First-principles data

At the r2SCAN on HSE06 geometries level, Ga on Si's site next to Ga on Si's site in zinc-blende SiGe (space group F-43m) (an ordered alloy, charge -1, spin 1/2, about C2v symmetry, nucleus: Ga with 4 Ge at 2.42 to 2.45 Å, part of the defect, 2.44 Å from the atom with the most spin, mean of 2 alike) (remark: the cell is far too small for this state; the isotropic part lacks core polarization; in a test radical the isotropic part was over 25% off the all-electron value) shows a gallium-69 contact hyperfine constant of -16.9 MHz and a Ga-69 dipolar hyperfine constant A_dip (A∥ = A_iso + 2A_dip) of 16.1 MHz.